DFT results

1. MgCdSeS in P3m1: r2SCAN+rVV10 calculated min. direct gap 2.23 eV
2. Mn2 Rb2 S6 U1 in #12: r2SCAN+rVV10 D(E_F) with spin-orbit interaction 0.16 per eV per atom
3. ordered Rb₀.₆₂₅K₀.₃₇₅H in #166: r2SCAN+rVV10 average volume per atom 24.7 Å3/atom
4. Br6 Cs1 Mg1 Sc1 in #149: r2SCAN+rVV10 shifted to the HSE06 gap static index of refraction (electronic only) 1.74, electronic contribution to the dielectric constant 3.03, index of refraction n for 589 nm light 1.78, long-wavelength Δn 0.009, birefringence at 589 nm 0.013, ν_d 27
5. Ca4 Ga1 Rh1 in #15: DFT (r2SCAN) average Bader volume per Ca atom 18.2 Å³, average Bader volume per Rh atom 38.7 Å³, average Bader volume per Ga atom 60.2 Å³
6. Hf4 S8 Sn1 in #166: DFT (r2SCAN) width of the hyperbolic region 0.89 eV, mean interband ε″ (800–2500 nm) 2.2
7. C₁₄H₁₈BrClN₂ in #2: r2SCAN+rVV10 n(C 2p) per atom summed over filled states 2.8, occupied C 2p band centre relative to the VBM -5.03 eV, n(H 1s) per atom summed over filled states 0.7, occupied H 1s band centre relative to the VBM -5.84 eV, n(N 2p) per atom summed over filled states 3.5, occupied N 2p band centre relative to the VBM -5.51 eV
8. Mo1 O6 Sr2 Yb1 in #14: r2SCAN+U average Bader volume per Sr atom 16.4 Å³, average Bader volume per Yb atom 12.0 Å³, average Bader volume per Mo atom 9.1 Å³, average Bader volume per O atom 13.8 Å³
9. Al1 Sb3 Sr3 in #64: r2SCAN+rVV10 shifted to the HSE06 gap static index of refraction (electronic only) 3.04, electronic contribution to the dielectric constant 9.25, index of refraction n for 589 nm light 3.74, long-wavelength Δn 0.110, birefringence at 589 nm 0.194, threshold energy for direct absorption of 1 per micrometer 1.47 eV
10. Fr2AgGaF6 in Fm-3m: r2SCAN shifted to the HSE06 gap static index of refraction (electronic only) 1.61, electronic contribution to the dielectric constant 2.59, index of refraction n for 589 nm light 1.62, ν_d 73, threshold energy for direct absorption of 1 per micrometer 6.43 eV, calculated excess of the optical onset over the energy gap 1.64 eV
11. C₁₄H₂₄Cl₂N₄O₁₀ in #2: DFT (r2SCAN) r2SCAN gap without SOC 4.40 eV
12. Li2 Tl1 Y1 in #225: DFT (r2SCAN) Li–Tl nearest-neighbor distance 2.95 Å, Li–Y nearest-neighbor distance 2.95 Å
13. Ga1 Hf1 Ir1 in #189: DFT (r2SCAN) (remark: metallic, and in good metals electrons carry most of the heat) K/G 2.29, v_l 4.50 km s⁻¹, v_t 2.37 km s⁻¹, average sound velocity 2.65 km s⁻¹, Debye temperature θ_D 308 K, minimum phonon thermal conductivity 0.79 W m-1 K-1
14. Bi1 Ca6 Ni2 in #71: DFT (r2SCAN) ρλ along the worst axis 54.7 ×10⁻¹⁶ Ω m²
15. Au1 C1 Cu1 Sc2 in #123: DFT (r2SCAN) n(C 2p) per atom summed over filled states 3.7, E_F-referenced center of mass of the occupied C 2p partial DOS -3.18 eV
16. B6 Rh1 Zr2 in #55: DFT (r2SCAN) σ_abs/V for a small spherical nanoparticle in water at λ = 400–700 nm 13 μm²/μm³, σ_abs/V for a small spherical nanoparticle in water at λ = 700–1350 nm 5.8 μm²/μm³